Simulation summary

Calculations on orthorhombic ScPb2NbO6 (Pmm2) (biaxial ε∥ = -1.5%, (010) plane) with GGA-PBE (remark: doubtful) yield a hole effective mass (harmonic mean over directions) of 0.551 m_e.

With PET-OMAD-S (machine-learned potential), we obtain for monoclinic AgCu5Sn2 (Pm) (uniaxial ε_[100] = +1.5%, ε⊥ = 0) a strain-induced change in total energy of 1.287 meV per atom and a uniaxial stress σ (positive in tension) of 1.845 GPa.

With r²SCAN, we obtain for cubic SnTe (tin monotelluride) (Fm-3m) (constrained to the GeTe lattice) (remark: doubtful) a density of states within about 0.2 eV of the Fermi energy of 0.077 states/eV per atom.

With GGA-PBE, we obtain for orthorhombic PbZnSTe (Pmmn) a mass per unit volume of 6.796 g cm⁻³, an average distance from each atom to its closest neighbor of 2.701 angstrom, an a of 4.083 angstrom, a b-axis lattice constant of 5.870 angstrom, a unit-cell edge length c of 8.813 angstrom and an avg. NN distance at the Zn site (6 neighbors) of 2.880 angstrom.

Calculations on Sc5AlIn2N8 (P2) with GGA-PBE yield a calculated Eg (direct) of 1.314 eV.

Calculations on Zn6WTeN8 (Pm) (-2.4% uniaxial strain along [001]) with GGA-PBE yield a volume per atom of 12.8 A^3/atom.

With GGA-PBEsol, we obtain for InAlO3 (R3c) (+1.5% biaxial strain in the (11-20) plane) a calculated Eg (direct) of 2.352 eV.

With GGA-PBEsol, we obtain for monoclinic Sc3Ga2N5 (C2/m) a volume per atom of 10.6 A^3/atom.

Calculations on orthorhombic Li2TaNbO6 (Amm2) (biaxial ε∥ = +1.5%, (100) plane) with HSE06@PBE yield a calculated Eg (direct) of 5.440 eV.

With HSEsol, we obtain for tetragonal thallium monosulfide (I4/mcm) a calculated energy band gap of 1.23 eV. Measurements on TlS (I4/mcm) find a band gap of 0.9 eV.

Calculations on monoclinic CaPbZrTiO6 (Pm) (biaxial ε∥ = +2%, (010) plane) with GGA-PBEsol yield an a of 4.423 angstrom, a b-axis lattice constant of 3.857 angstrom, a unit-cell edge length c of 8.009 angstrom, a mass per unit volume of 5.863 g cm⁻³, an average distance from each atom to its closest neighbor of 2.010 angstrom and a distance from titanium to the closest atom in its first coordination shell of 1.753 angstrom.

Calculations on rhombohedral MoSiC2 (R3m) with GGA-PBE yield a formation energy of 0.25 eV/atom.

With GGA-PBE, we obtain for HfZrO4 (P-4m2) (-1.5% biaxial strain in the (001) plane, other dimensions held) (remark: without LO-TO splitting) a highest optical phonon frequency at Γ of 673 cm-1.

Calculations on Zr2VIn2 (P4/mbm) with GGA-PBE yield a volume per atom of 22.0 A^3/atom.

Calculations on cubic Ti4CN3 (Pm-3m) with GGA-PBEsol yield a density of states within about 0.2 eV of the Fermi energy of 0.364 states/eV per atom.

With PBE+D3(BJ), we obtain for trigonal Ga4TeSeS2 (P3m1) (under biaxial strain of +1.6% in the (0001) plane, other dimensions fixed) a calculated Eg (direct) of 0.422 eV.